- Si2H6 adsorbed on Ru(0001), with a quarter layer of O in hcp hollows (2×2), coverage 0.99 per nm², reacted: split into 2 × SiH2 (on O and Ru) and 2 × H (on Ru), 2 Si-H and 1 Si-Si bonds opened: rev-vdW-DF2 closest bonding distance of adsorbate Si to surface Ru 2.36 Å
- SiI₂OH adsorbed on Ru/Si-terminated CsCl-type RuSi(110): rev-vdW-DF2 shortest interfacial Si–Ru bond, adsorbate Si to surface Ru 2.31 Å, shortest interfacial I–Ru bond, adsorbate I to surface Ru 2.80 Å, adsorbate O–H bond length 0.97 Å, adsorbate O–Si bond length 1.65 Å, largest Si-I bond length inside the adsorbate 2.79 Å